First-principles data

Within r2SCAN+D3(BJ)-ATM, Bi2STeCl2 (P3m1, #156) (uniaxial [0001] strain of +1%) is found to have an energy relative to the unstrained cell of 0.163 meV/atom and a uniaxial stress, positive in tension of 0.172 GPa. HgZn2SeTe2 (Imm2, #44) (uniaxial [010] strain of -0.5%) was studied in DFT-PBEsol, where its energy relative to the unstrained cell equals 0.128 meV/atom and its uniaxial stress, positive in tension equals -0.292 GPa. Within AM05, AlGa2P2Sb (Cm, #8) (+2% (100) biaxial strain, out-of-plane dimension fixed) is found to have an energy relative to the unstrained cell of 9.265 meV/atom and a mean in-plane stress, positive in tension of 3.143 GPa. BaMg3La2 (P4/mmm) (-4.5% uniaxial strain along [110]) was studied in PET-OMAD-S (machine-learned potential), where its energy relative to the unstrained cell equals 2.972 meV/atom and its uniaxial stress, positive in tension equals -0.789 GPa. Within r2SCAN+D3(BJ), rhombohedral tungsten(IV) sulfide (uniaxial [1-100] strain of +2.4%) is found to have an energy relative to the unstrained cell of 7.315 meV/atom and a uniaxial stress, positive in tension of 5.422 GPa. Within HISS, Sn4Se3Te (R-3m) (+1.5% biaxial strain in the (0001) plane) is found to have an energy relative to the unstrained cell of 2.596 meV/atom and a mean in-plane stress, positive in tension of 0.983 GPa. Within r2SCAN+D4, AgAlSiS4 (I-4) (+0.5% biaxial strain in the (001) plane) is found to have an energy relative to the unstrained cell of 0.126 meV/atom and a mean in-plane stress, positive in tension of 0.185 GPa. Ga2S2Te (Cc, #9) (uniaxial [100] strain of +3%) was studied in PET-MAD-S 1.6 (machine-learned potential), where its energy relative to the unstrained cell equals 3.767 meV/atom and its uniaxial stress, positive in tension equals 1.460 GPa. Within DFT-PBEsol, B2PSb (R3m) (+1.5% biaxial strain in the (0001) plane) is found to have an energy relative to the unstrained cell of 6.298 meV/atom and a mean in-plane stress, positive in tension of 4.527 GPa. MgHgSn2As3P (P1, #1) (+2.25% (001) biaxial strain, out-of-plane dimension fixed) was studied in DFT (LDA), where its energy relative to the unstrained cell equals 9.990 meV/atom and its mean in-plane stress, positive in tension equals 2.594 GPa. Within optB88-vdW, Al6P2AsSb3 (P3m1, #156) (+3% (11-20) biaxial strain, out-of-plane dimension fixed) is found to have an energy relative to the unstrained cell of 20.02 meV/atom and a mean in-plane stress, positive in tension of 3.947 GPa. CsAcF4 (P4/mmm) (+3% uniaxial strain along [001]) was studied in DFT-r2SCAN, where its energy relative to the unstrained cell equals 3.831 meV/atom and its uniaxial stress, positive in tension equals 1.939 GPa. Li2PbGeS4 (I-42m) (-1.2% uniaxial strain along [001]) was studied in DFT-r2SCAN, where its energy relative to the unstrained cell equals 0.304 meV/atom and its uniaxial stress, positive in tension equals -0.400 GPa. Within DFT-PBEsol, In2GaN3 (P-3m1) (-2% biaxial strain in the (0001) plane) is found to have an energy relative to the unstrained cell of 13.19 meV/atom and a mean in-plane stress, positive in tension of -9.264 GPa. Mg5S4Te (I-4m2, #119) ((001) in-plane biaxial strain of -2%) was studied in DFT-r2SCAN, where its energy relative to the unstrained cell equals 3.099 meV/atom and its mean in-plane stress, positive in tension equals -1.039 GPa. CaMnRhP2 (I-4m2, #119) (under uniaxial strain of +1% in the [100] direction, other dimensions fixed) was studied in MACE-MPA-0 (machine-learned potential), where its energy relative to the unstrained cell equals 1.028 meV/atom and its uniaxial stress, positive in tension equals 2.083 GPa. Within PET-OMat-S (machine-learned potential), Ta3Cr (P4/mmm, #123) (+2% (100) biaxial strain, out-of-plane dimension fixed) is found to have an energy relative to the unstrained cell of 17.03 meV/atom and a mean in-plane stress, positive in tension of 7.928 GPa. cubic Laves phase YbCo2 ((001) in-plane biaxial strain of +1%) was studied in SevenNet-0 (machine-learned potential), where its energy relative to the unstrained cell equals 0.070 meV/atom and its mean in-plane stress, positive in tension equals 0.125 GPa. Within DFT-r2SCAN, TaRhSn (F-43m) (+3% biaxial strain in the (001) plane) is found to have an energy relative to the unstrained cell of 28.29 meV/atom and a mean in-plane stress, positive in tension of 7.649 GPa. KHS (potassium bisulfide) (P2_1/m, #11) (+2.4% (001) biaxial strain, out-of-plane dimension fixed) was studied in PBEsol+D3, where its energy relative to the unstrained cell equals 2.685 meV/atom and its mean in-plane stress, positive in tension equals 0.872 GPa. BiSeO (I4/mmm, #139) (under uniaxial strain of +2% in the [001] direction, other dimensions fixed) was studied in DFT-r2SCAN, where its energy relative to the unstrained cell equals 2.757 meV/atom and its uniaxial stress, positive in tension equals 2.311 GPa. Within PET-OMAD-S (machine-learned potential), GeSi2 (Imma, #74) ((001) in-plane biaxial strain of -3%) is found to have an energy relative to the unstrained cell of 16.37 meV/atom and a mean in-plane stress, positive in tension of -4.384 GPa. Na2Ga2OSe3 (C2, #5) (uniaxial [010] strain of +1%) was studied in PET-OMat-S (machine-learned potential), where its energy relative to the unstrained cell equals 0.266 meV/atom and its uniaxial stress, positive in tension equals 0.369 GPa. Within PET-OMat-S (machine-learned potential), CuGaC4N4 (P-43m, #215) (uniaxial [111] strain of +0.75%) is found to have an energy relative to the unstrained cell of 0.037 meV/atom and a uniaxial stress, positive in tension of 0.150 GPa. Na2SiSeO6 (R3, #146) ((11-20) in-plane biaxial strain of +1.5%) was studied in PET-OMat-S (machine-learned potential), where its energy relative to the unstrained cell equals 2.740 meV/atom and its mean in-plane stress, positive in tension equals 2.612 GPa. ScInAlN3 (P3m1, #156) (uniaxial [1-100] strain of -0.75%) was studied in DFT-r2SCAN, where its energy relative to the unstrained cell equals 0.721 meV/atom and its uniaxial stress, positive in tension equals -2.612 GPa. Within MACE-MPA-0 (machine-learned potential), LaSe2 (Immm) (+1.5% biaxial strain in the (010) plane) is found to have an energy relative to the unstrained cell of 2.716 meV/atom and a mean in-plane stress, positive in tension of 0.973 GPa. Within DFT-r2SCAN, Cs2PoBrCl5 (I4mm, #107) ((100) in-plane biaxial strain of +3%) is found to have an energy relative to the unstrained cell of 3.950 meV/atom and a mean in-plane stress, positive in tension of 0.576 GPa. Zn2Ga3AlO8 (R-3m, #166) ((0001) in-plane biaxial strain of +1.5%) was studied in DFT-PBEsol, where its energy relative to the unstrained cell equals 5.425 meV/atom and its mean in-plane stress, positive in tension equals 5.599 GPa. Within DFT-PBEsol, CdGeAsSb (Cc, #9) ((100) in-plane biaxial strain of +2%) is found to have an energy relative to the unstrained cell of 7.025 meV/atom and a mean in-plane stress, positive in tension of 1.981 GPa. Al2CS (P-4m2) (+6.75% shear strain between [001] and [110]) was studied in DFT-PBEsol, where its energy relative to the unstrained cell equals 17.86 meV/atom and its shear stress equals 5.589 GPa. SrRuP (P4/nmm, #129) ((001) in-plane biaxial strain of -2.4%) was studied in SevenNet-0 (machine-learned potential), where its energy relative to the unstrained cell equals 16.62 meV/atom and its mean in-plane stress, positive in tension equals -4.464 GPa.